First-principles data

| compound | symmetry | functional | result | lab value |
|---|---|---|---|---|
| BaLiN | No. 62 | r2SCAN | ρ_calc 4.72 g/cm^3; E_coh per atom 3.32 eV atom⁻¹ | - |
| Ba2BiFeO6 | R-3m | r2SCAN+U | ρ_calc 7.41 g/cm^3; energy relative to competing phases 24 meV atom⁻¹; total DOS at the Fermi energy 0.03 per eV per atom | - |
| Ga3Co9Nb5Ge2 | No. 81 | r2SCAN | ρ_calc 8.85 g/cm^3; energy relative to competing phases 67 meV atom⁻¹; E_coh per atom 5.10 eV atom⁻¹; total DOS at the Fermi energy 0.13 per eV per atom | - |
| W2Ni5O12 | No. 162 | r2SCAN+U | ρ_calc 7.11 g/cm^3 | - |
| hexagonal dichromium nitride | - | PBE | ρ_calc 6.68 g/cm^3; energy relative to competing phases -49 meV atom⁻¹; E_coh per atom 4.90 eV atom⁻¹; total DOS at the Fermi energy 0.91 per eV per atom | density 6.51 g/cm³ (hexagonal, theoretical), cohesive energy 4.78 eV per atom (hexagonal, atomization enthalpy at 298 K, thermochemical cycle) |
| LaY4Co2 | C2/c | PBE | ρ_calc 5.67 g/cm^3; E_coh per atom 4.57 eV atom⁻¹; total DOS at the Fermi energy 1.15 per eV per atom | - |
| radium azide (Ra(N3)2) | No. 15 | r2SCAN | ρ_calc 4.00 g/cm^3; energy relative to competing phases 59 meV atom⁻¹; E_coh per atom 4.48 eV atom⁻¹ | - |
| CuYS2 | No. 62 | r2SCAN | ρ_calc 4.34 g/cm^3; E_coh per atom 5.08 eV atom⁻¹ | - |
| hexagonal chromium disilicide | - | r2SCAN | ρ_calc 5.17 g/cm^3; energy relative to competing phases 21 meV atom⁻¹; E_coh per atom 4.52 eV atom⁻¹ | density 4.91 g/cm³ (C40) |
| BaNa2Ge4 | No. 1 | r2SCAN | ρ_calc 3.80 g/cm^3; E_coh per atom 3.12 eV atom⁻¹ | - |
| silver chromium disulfide (AgCrS2) | No. 160 | r2SCAN | ρ_calc 5.08 g/cm^3; energy relative to competing phases 13 meV atom⁻¹; E_coh per atom 3.80 eV atom⁻¹ | - |
| HfCo6BP3 | P-6m2 | r2SCAN | ρ_calc 8.95 g/cm^3; E_coh per atom 5.19 eV atom⁻¹; total DOS at the Fermi energy 0.28 per eV per atom | - |
| Cu7Li4S7 | No. 156 | r2SCAN | ρ_calc 4.24 g/cm^3; E_coh per atom 3.66 eV atom⁻¹; total DOS at the Fermi energy 0.402 per eV per atom | - |
| vanadium monosulfide (VS) | No. 187 | PBE | ρ_calc 5.20 g/cm^3; energy relative to competing phases 77 meV atom⁻¹; E_coh per atom 5.12 eV atom⁻¹; total DOS at the Fermi energy 0.79 per eV per atom | VS (phase not stated): density 4.89 g/cm³ |
| CsFePdF6 | Imma | r2SCAN | ρ_calc 4.50 g/cm^3; energy relative to competing phases -5 meV atom⁻¹; E_coh per atom 4.00 eV atom⁻¹ | CsFePdF6 (cubic, Fd-3m): density 4.51 g/cm³ (X-ray) |
| Ge2RuI6 | C2/m | r2SCAN+rVV10 | ρ_calc 5.49 g/cm^3; E_coh per atom 2.86 eV atom⁻¹ | - |